Calculated properties

With PBEsol, we obtain for Ga5P2As3 in I-4m2 a G_Hill of 47.21 GPa, a Hill-averaged Young's modulus of 117.2 GPa, a c11 of 147.5 GPa, a c12 of 26.15 GPa and a c13 of 53.64 GPa.
With PBEsol, we obtain for Na2Zn2GeSn in P-6m2 a G_Hill of 24.15 GPa, a Hill-averaged Young's modulus of 59.62 GPa, a c11 of 108.9 GPa, a c12 of 28.58 GPa, a c13 of 21.54 GPa and a c33 of 33.28 GPa.